{"compound": "4H-SiC", "space_group": "P63mc", "system": "Rh on C's site, 4H polytype, quasi-cubic (k) C site, charge -1, Rh relaxed off the site, no free-carrier scattering, 1e20 defects/cm³, averaged over directions", "method": "PBEsol (partly with r2SCAN force constants) + T-matrix and Boltzmann transport", "remark": "the same calculation in r2SCAN missed its lab check on dopants that give free carriers; the defect's scattering is probably a little low; from a small supercell, whose images affect the defect strongly", "lattice thermal conductivity at 300 K (with only the defect's force-constant change) [W/(m K)]": 223}